Computed values

ordered MgS₀.₅Se₀.₅ in P3m1, #156, at 2 gigapascals; DFT (PBE); effective mass of electrons: 0.24 m₀
Mg₄GeSiO₈ in P3m1, #156; DFT (PBE); harmonic average of the effective mass of holes over crystal directions: 3.502 m₀